Al4 Pt2 Rh1 Ru1 (No. 99) by r²SCAN => electronic density of states near the Fermi level (within about 0.2 eV) 0.256 states/eV per atom
In2 Ir1 La1(010) surface (No. 63), 10.2 Å film by HSE => electronic density of states near the Fermi level (within about 0.2 eV) 0.497 states/eV per atom
N1 Ti1 Zr1 (No. 12) by vdW-DF-C09 => electronic density of states near the Fermi level (within about 0.2 eV) 0.881 states/eV per atom
Mg1 Pt4 Sc5 (No. 123) by r2SCAN+SOC (remark: doubtful) => electronic density of states near the Fermi level (within about 0.2 eV) 0.601 states/eV per atom
Ca2Ag (I4/mmm) by r2SCAN+SOC => electronic density of states near the Fermi level (within about 0.2 eV) 0.843 states/eV per atom, Fermi-surface average of vF 4.485 10⁵ m/s
Cr3 Mo4(100) surface (No. 139), 7.5 Å film by GGA-PBEsol => electronic density of states near the Fermi level (within about 0.2 eV) 1.057 states/eV per atom
In2 Mg5 Sr1(010) surface (No. 71), 8.7 Å film by HSEsol (remark: doubtful) => electronic density of states near the Fermi level (within about 0.2 eV) 0.421 states/eV per atom
Ba2 Ir1 Ni1 Zn6(11-20) surface (No. 166), 6.6 Å film by r2SCAN+rVV10 => electronic density of states near the Fermi level (within about 0.2 eV) 0.499 states/eV per atom